Calculated properties

With GGA-PBEsol, we obtain for RhCo₄Ga₅ in No. 123 an electronic DOS in a window of about ±0.2 eV centered on the Fermi energy of 0.549 states/eV per atom, a Voigt–Reuss–Hill shear modulus of 72.30 GPa, a Young's modulus E in the Hill approximation of 193.8 GPa, a second-order elastic constant C11 of 246.6 GPa, a second-order elastic constant C12 of 189.2 GPa and a second-order elastic constant C13 of 169.4 GPa. Calculations on the (100) face of Si₂C in No. 119 (9.7 Å thin film) with LDA yield an electronic DOS in a window of about ±0.2 eV centered on the Fermi energy of 0.153 states/eV per atom. Calculations on a (001)-oriented film of Ir₆NiGa₅ (~13 Å thick ({110} of the parent cubic lattice), outermost Ga replaced by Al) with r²SCAN yield an electronic DOS in a window of about ±0.2 eV centered on the Fermi energy of 0.423 states/eV per atom, a spin polarisation in the vicinity of the Fermi level of -22.98 % and a max. atomic spin moment ms of 1.038 μB. With v2-sregTM, we obtain for a 2D form of TaWO₄ in No. 8 (1 layer thick) an electronic DOS in a window of about ±0.2 eV centered on the Fermi energy of 0.341 states/eV per atom. With HSE06, we obtain for the (110) face of Ca₃ZrPd₄ in No. 123 (4.8 Å thin film) an electronic DOS in a window of about ±0.2 eV centered on the Fermi energy of 0.436 states/eV per atom. With r²SCAN, we obtain for the (101) surface of Fe3B2 in P4/mbm (5.0 Å film) an electronic DOS in a window of about ±0.2 eV centered on the Fermi energy of 0.475 states/eV per atom, a spin polarisation in the vicinity of the Fermi level of -24.92 % and a max. atomic spin moment ms of 2.898 μB. Calculations on the (10-10) surface of ZrNb2CN2 in P-3m1 (10.9 Å film) with optB88-vdW yield an electronic DOS in a window of about ±0.2 eV centered on the Fermi energy of 0.393 states/eV per atom. With TM, we obtain for a (001)-oriented film of Sc₃GeS₂ (~11 Å thick ({110} of the parent cubic lattice), outermost Sc replaced by Al) an electronic DOS in a window of about ±0.2 eV centered on the Fermi energy of 0.420 states/eV per atom.